1. CH2CC* → CHCC* + H* on C49 TiSi2(021) (Si-terminated, a < c < b setting): optB88-vdW//rev-vdW-DF2 (remark: not checked against measurements) ΔE_rxn (species adsorbed separately) -0.18 eV
2. SiH3SiH2* on Si-terminated tetragonal MoSi2(112) with O* preadsorbed at 12.1 nm⁻², cell cross-section 1.24 nm^2: rev-vdW-DF2 (remark: the surface itself rearranges; the layer has a lower arrangement that the search missed; may include a further rebuilding of the surface) minimum Si-Si bond length between adsorbate and surface 2.38 Å, nearest surface Si distance from adsorbate H 1.89 Å, max. Si-H bond length (adsorbate) 1.54 Å, d_Si–Si of the adsorbed species 2.34 Å
3. (100)-oriented TiO2/SiO2 superlattice in the rutile structure, 1/3 cation-layer stacking, stress-free P2/m structure, axes of ideal rutile, monodomain, clamped-cell response at 0 K: LDA (remark: the same calculation in r2SCAN+rVV10 missed its lab check; undoped rutile TiO2 comes out much too soft) εr (E ⊥ layers, between ±1 MV/cm) 15.3, field-induced out-of-plane polarization at 1 MV/cm 1.27 μC/cm², Wst (1 MV/cm, E ⊥ layers) 0.64 J/cm³
4. one neon atom on free-standing single-layer hexagonal BN containing a single boron vacancy, TS geometry for crossing the membrane: rev-vdW-DF2 on r2SCAN+rVV10 geometries total magnetization 1 μ_B, size of the largest atomic moment that opposes the main one (in its PAW sphere) 0.61 μB, size of the largest atomic moment (in its PAW sphere) 0.62 μB
5. amorphous InGaZnO4 of low density (5.24 g/cm³), In atom (with a share of the trapped electrons; neighbours O at 2.13, 2.14 and 2.15 Å; nearest metal Ga at 2.64 Å; 2.62 Å from the defect) at interstitial H (charge -1; as a hydroxyl; nearest metals Zn at 2.5 Å, Ga at 2.5 Å, In at 2.6 Å, In at 2.7 Å and Zn at 3.0 Å): HSE06 ΔSCF on r2SCAN geometries (remark: not checked against measurements; a learned potential made the glass; metals trap two of the electrons, and in HSE06 such forms are almost never as stable as charge +1; includes a lasting rearrangement of the glass; without the cell's charged background, about 0.2 eV higher per unit of positive charge) In 3d binding energy relative to the average for indium in the defect-free film -0.05 eV
6. c-BN, As_N defect: HSE (remark: the host's gap may be too narrow) (+/0) charge transition level above the VBM 0.77 eV, (+/0) charge transition level below the CBM 5.02 eV
7. corundum (Al2O3), Nb_Al defect, ground-state structure at each charge state q: HSE (remark: the supercell may bias an open shell's anisotropy; not checked against measurements) CTL (+2/+1) referenced to the valence band edge, cell volume changed hydrostatically by -1.5% 3.568 eV, CTL (+2/+1) referenced to the valence band edge, cell volume changed hydrostatically by +1.5% 3.579 eV, (+2/+1) charge transition level above the VBM at -2% biaxial strain in the (001) plane 3.518 eV, (+2/+1) charge transition level above the VBM at +2% biaxial strain in the (001) plane 3.404 eV, CTL (+2/+1) from the valence band edge at -1% strain, [100] uniaxial loading, most favourable orientation 3.546 eV, CTL (+2/+1) from the valence band edge at +1% strain, [100] uniaxial loading, most favourable orientation 3.528 eV
8. m-HfO2 (P21/c), in-plane lattice fixed to the polar phase's (011) plane at -3% biaxial strain, most stable orientation of this phase: HSE06 on r2SCAN+rVV10 geometries (remark: not checked against measurements) calculated VBM–CBM gap 5.9 eV
9. bare tungsten(110), inhibitor layer of 1-hexyne (bound by BuCCH → C6H9* + ½ H2), simulation cell cross-section 1.48 nm²: RPBE//r2SCAN+rVV10 (remark: r2SCAN+rVV10 missed its lab check on layers' densities and losses; the full layer's count is a toss-up) saturation coverage, until sites run out or further molecules gain over 2.0 eV less than the first 4.7 molecules per nm²
10. Ru (Fm-3m), tensile loading in the [111] direction, uniaxial stress state: RPBE (remark: the same calculation in r2SCAN missed its lab check; in r2SCAN an instability sets in before the peak) ideal tensile strength (ITS, first local maximum in true stress) 46.0 GPa
11. Mn at the Cu Σ3 (112)[1-10] symmetric tilt GB (fcc), area per solute atom of 0.63 nm²: RPBE (remark: the same calculation in r2SCAN missed its lab check) ΔE_seg for the most stable segregation site, bulk Cu substitutional reference (negative = attractive) -0.09 eV
12. Ge(100)-(2×1), with one H on each dimer atom, band of the antisymmetric N-C stretch of CH3 bonded to N (mixed with the skeletal bend at Ge bonded to three Ge and N; rock of CH3 bonded to N; one mode per cell) at the reacting site after the step Ge-H* + SiMe3(NMe2) → Ge-NMe2* + SiHMe3, 1.3 nm² cell: r2SCAN+rVV10 (remark: the product may have lower forms) mean internuclear distance r of the bonds taking part in the stretch 1.453 Å, longitudinal interatomic force constant (Cartesian IFC) of the bond 20.1 eV/Å², contribution of the assigned motion to the band 54 %